r2SCAN gives Cu substituting for Zn in TiZnIn2 (P4/mmm) (1 in 8) a ΔE<sub>sub</sub> of -0.1 eV. AM05 predicts that a (0001)-oriented surface of iron (No. 166) (3.9 Å film) (remark: doubtful: it includes the strain energy of another functional's geometry) has a specific surface energy of 3.3 J m⁻². In experiments on Fe (α (bcc), Im-3m), the mean surface energy is 2.2 J/m².